compound; case; method; remark; total ionization cross section at an incident electron energy of 8 eV [Å²]; total ionization cross section at an incident electron energy of 10 eV [Å²]; total ionization cross section at an incident electron energy of 12 eV [Å²]; total ionization cross section at an incident electron energy of 15 eV [Å²]; total ionization cross section at an incident electron energy of 20 eV [Å²]; total ionization cross section at an incident electron energy of 30 eV [Å²]
gaseous Rh(allyl); name: (allyl)rhodium; binary-encounter-Bethe (BEB) theory on Hartree-Fock orbitals with an ωB97M-V threshold; "not checked against measurements; Hartree-Fock's electronic state may differ from DFT's"; 0.206; 0.784; 1.98; 3.85; 6.90; 11.0
gaseous Zr(MeCp)2; name: bis(methylcyclopentadienyl)zirconium; binary-encounter-Bethe (BEB) theory on Hartree-Fock orbitals with an ωB97M-V threshold; "not checked against measurements; Hartree-Fock's electronic state may differ from DFT's"; 1.35; 3.10; 5.26; 8.39; 14.9; 24.2
gaseous W(CO)2(PH3); name: dicarbonyl(phosphine)tungsten; binary-encounter-Bethe (BEB) theory on Hartree-Fock orbitals with an ωB97M-V threshold; "not checked against measurements; Hartree-Fock's electronic state may differ from DFT's"; 0.473; 1.93; 3.21; 4.94; 8.40; 13.3
gaseous Mo(CO)(NH3); name: ammine(carbonyl)molybdenum; binary-encounter-Bethe (BEB) theory on Hartree-Fock orbitals with an ωB97M-V threshold; "not checked against measurements; Hartree-Fock's electronic state may differ from DFT's"; 0.688; 1.55; 2.60; 4.00; 6.28; 9.52
gaseous RhCp(thf); name: (cyclopentadienyl)(tetrahydrofuran)rhodium; binary-encounter-Bethe (BEB) theory on Hartree-Fock orbitals with an ωB97M-V threshold; "not checked against measurements; Hartree-Fock's electronic state may differ from DFT's"; 0.596; 1.69; 3.07; 5.72; 11.3; 19.8
gaseous Ti(NH2)2(NMe2); name: diamido(dimethylamido)titanium; binary-encounter-Bethe (BEB) theory on Hartree-Fock orbitals with an ωB97M-V threshold; "not checked against measurements; Hartree-Fock's electronic state may differ from DFT's"; 0.280; 0.640; 1.46; 3.03; 6.48; 11.5
gaseous GaMe; name: methylgallium; binary-encounter-Bethe (BEB) theory on Hartree-Fock orbitals with an ωB97M-V threshold; not checked against measurements; 0.0184; 0.581; 1.09; 1.88; 3.47; 5.31
gaseous Ta(NtBu)(NEt2)3; name: (tert-butylimido)tris(diethylamido)tantalum (TBTDET); binary-encounter-Bethe (BEB) theory on Hartree-Fock orbitals with an ωB97M-V threshold; "not checked against measurements; Hartree-Fock's electronic state may differ from DFT's"; 0.151; 0.850; 2.29; 6.55; 18.3; 36.3